Computed values

CrMo2CN2 (space group P-6m2), substitutional sulfur impurity at the nitrogen site, 1 out of 8; HISS; M_tot per cell: 10.96 μ_B; maximum site-projected spin moment: 2.499 μ_B
RbLi2YCl6 (space group R-3), neutral lithium interstitial, 40-atom supercell; TASK; M_tot per cell: 1 μ_B; maximum site-projected spin moment: 0.280 μ_B
NaTlO (space group Pmmn), Mn substituting for Tl, 1 in 8; DFT (PBEsol); M_tot per cell: 4 μ_B; maximum site-projected spin moment: 3.397 μ_B
1T-PtS2, substitutional vanadium impurity at the platinum site, V doping level: 16.7%; rVV10 (remark: doubtful); M_tot per cell: 1.064 μ_B
Na3AlAs2 (space group Ibam), neutral aluminum vacancy defect, 48-atom supercell; HSE06+SOC; M_tot per cell: 2.96 μ_B; maximum site-projected spin moment: 0.303 μ_B; largest absolute orbital contribution to an atom's magnetic moment: 0.003 μ_B
triclinic CuWO4, substitutional manganese impurity at the copper site, 1 out of 4; DFT (r2SCAN) (remark: not the ground state; doubtful: the moment doesn't fit the electron count, so bands are partly filled on this k-mesh); M_tot per cell: 6.645 μ_B; maximum site-projected spin moment: 3.700 μ_B
CaPdF5 (space group C2/c), substitutional oxygen impurity at the fluorine site (site 1 of 3), O doping level: 10%; mBJ; M_tot per cell: 1 μ_B; maximum site-projected spin moment: 0.733 μ_B
FeSi-type RuSi, substitutional nickel impurity at the silicon site, 1 out of 16; r2SCAN+rVV10 (remark: doubtful: the moment doesn't fit the electron count, so bands are partly filled on this k-mesh); M_tot per cell: 1.038 μ_B; maximum site-projected spin moment: 0.644 μ_B